We ran r2SCAN on Be4GeTe5 in P3m1 and found that its r2SCAN-calculated ε_inf is 9.24.
When Li2RhIr in P-6m2 is calculated with r2SCAN+rVV10, the ΔHf is -0.17 eV atom⁻¹.
We ran r2SCAN on MgCu9Sn2 in P-4m2 and found that its αV/3 at room temperature (r2SCAN, full QHA) is 23.1 10⁻⁶/K and its percentage of the positive CTE contribution offset by negative-Grüneisen modes at room temperature (r2SCAN) is 0.00 %.
When NiGa12O19 in P1 is calculated with r2SCAN, the bulk modulus is 182 GPa.